First-principles data

| Crystal | Symmetry | System | Method | Remark | Bulk modulus [GPa] |
|---|---|---|---|---|---|
| YbPtPb<sub>2</sub> | P4/mmm | - | rVV10+SOC | - | 63 |
| LaCeAu2Sb2Bi2 | Pmm2 | 1 + 1 superlattice | MACE-MPA-0 (machine-learned potential) | - | 60 |
| CoNiAlSi<sub>2</sub> | P2/m | 1/1 superlattice | SevenNet-l3i5 (machine-learned potential) | - | 153 |
| CuAgAlFeS<sub>4</sub> | P2 | 2/2 superlattice | SevenNet-l3i5 (machine-learned potential) | not the ground state | 62 |
| MnPtNi<sub>6</sub> | P4/mmm | 1/1 superlattice | DFT-LDA | - | 233 |
| Cu<sub>3</sub>Ru<sub>3</sub>Ir<sub>2</sub> | P-6m2 | 1/1 superlattice | PET-OMAD-S (machine-learned potential) | - | 262 |
| ordered Cr<sub>2</sub>As<sub>0.5</sub>P<sub>0.5</sub> | P4/nmm | 2/2 superlattice | PET-OMat-S (machine-learned potential) | not the ground state | 136 |
| Ti3V3MoFe | R-3 | 2 + 2 superlattice | MACE-MPA-0 (machine-learned potential) | doubtful: it relaxed to a cell whose proportions differ from the given one's by over 8% | 117 |